Simulation summary

CdMgSSe(11-20) (R3m), 8.4 Å film
functional: LAK
remark: doubtful: it includes the strain energy of another functional's geometry
surface energy: 0.54 J/m²

KAgSb2S4(100) (C2), 6.8 Å film
functional: PBE+D3
remark: doubtful: it includes the strain energy of another functional's geometry
surface energy: 0.22 J/m²

Na2Li4InSb(10-10) (R-3m), 6.9 Å film
functional: MACE-MPA-0 (machine-learned potential)
surface energy: 0.51 J/m²

Co2ZrSi2(100) (I4/mmm), 7.4 Å film
functional: LDA
surface energy: 3.05 J/m²

TaAsP(100) (C2/m), 15.9 Å film
functional: PBE
remark: doubtful: it includes the strain energy of another functional's geometry
surface energy: 1.54 J/m²

WTiC2(11-20) (R-3m), 4.6 Å film
functional: PBEsol
surface energy: 3.49 J/m²

Ti3CN2(001) (Immm), 9.0 Å film
functional: PBEsol
surface energy: 2.99 J/m²

wurtzite cadmium(II) selenide(11-20) (P63mc), 6.5 Å film
functional: SevenNet-l3i5 (machine-learned potential)
surface energy: 0.26 J/m²